Simulation summary

Task: estimate the r2SCAN result for NiSc₂ (Fd3̄m).
Answer: per-axis rms displacement of Sc atoms from equilibrium at 0 K 0.051 Å and per-axis rms displacement of Ni atoms from equilibrium at 0 K 0.055 Å

Task: estimate the r2SCAN+U result for NiMnO₃H (Cmc2₁).
Answer: per-axis rms displacement of Ni atoms from equilibrium at 0 K 0.039 Å, per-axis rms displacement of Mn atoms from equilibrium at 0 K 0.038 Å, per-axis rms displacement of O atoms from equilibrium at 0 K 0.054 Å and per-axis rms displacement of H atoms from equilibrium at 0 K 0.117 Å

Task: estimate the r2SCAN+rVV10 result for bis(hydrazine)manganese(II) chloride (C2/m).
Answer: per-axis rms displacement of Mn atoms from equilibrium at 0 K 0.054 Å, per-axis rms displacement of N atoms from equilibrium at 0 K 0.070 Å, per-axis rms displacement of H atoms from equilibrium at 0 K 0.142 Å and per-axis rms displacement of Cl atoms from equilibrium at 0 K 0.064 Å

Q: What does r2SCAN give for β-calcium tetraborate?
A: The per-axis rms displacement of Ca atoms from equilibrium at 0 K is 0.053 Å, the per-axis rms displacement of B atoms from equilibrium at 0 K is 0.048 Å and the per-axis rms displacement of O atoms from equilibrium at 0 K is 0.048 Å.

Q: What does r2SCAN+U give for chromium niobate (C2/m)?
A: The per-axis rms displacement of Cr atoms from equilibrium at 0 K is 0.035 Å, the per-axis rms displacement of Nb atoms from equilibrium at 0 K is 0.031 Å and the per-axis rms displacement of O atoms from equilibrium at 0 K is 0.055 Å.

Q: What does r2SCAN give for Sm₃WO₉B (P6₃)?
A: The per-axis rms displacement of Sm atoms from equilibrium at 0 K is 0.031 Å, the per-axis rms displacement of W atoms from equilibrium at 0 K is 0.026 Å, the per-axis rms displacement of B atoms from equilibrium at 0 K is 0.051 Å and the per-axis rms displacement of O atoms from equilibrium at 0 K is 0.056 Å.

Task: estimate the r2SCAN result for Bi₂TbO₄Br (P4/mmm).
Answer: per-axis rms displacement of Tb atoms from equilibrium at 0 K 0.032 Å, per-axis rms displacement of Bi atoms from equilibrium at 0 K 0.030 Å, per-axis rms displacement of O atoms from equilibrium at 0 K 0.056 Å and per-axis rms displacement of Br atoms from equilibrium at 0 K 0.051 Å

Q: What does r2SCAN+U give for KCoPO₄·H₂O (Pc)?
A: The per-axis rms displacement of K atoms from equilibrium at 0 K is 0.062 Å, the per-axis rms displacement of Co atoms from equilibrium at 0 K is 0.043 Å, the per-axis rms displacement of H atoms from equilibrium at 0 K is 0.139 Å, the per-axis rms displacement of P atoms from equilibrium at 0 K is 0.042 Å and the per-axis rms displacement of O atoms from equilibrium at 0 K is 0.063 Å.